DFT results

Q: What does transition-state theory on r2SCAN+rVV10 (no better than guessing on published processes) give for the initial uptake of tricarbonyl(cycloheptatriene)molybdenum after the inhibitor butanal (100 Pa; a full layer wherever it stays) on bare Mo(110) vs. a-SiO2 (4.1 OH/nm²) (precursor at 10 Pa) (remark: this method missed its lab check on sticking probabilities; first steps on ideal surfaces, not a film's selectivity; one patch of a glass that a learned potential made; the limits are for a further step that takes 1 s or no time; the slab has a lower form; this approach missed its lab check on selectivity; uptake on Mo(110) may be too low; uptake on SiO2 may be too low)?
A: The lower limit of log10 of the uptake rate on Mo(110) over that on SiO2 (250 °C) is -35.6, the lower limit of log10 of the uptake rate on Mo(110) over that on SiO2 (350 °C) is -30.3, the upper limit of log10 of the uptake rate on Mo(110) over that on SiO2 (250 °C) is -32.9 and the upper limit of log10 of the uptake rate on Mo(110) over that on SiO2 (350 °C) is -26.0.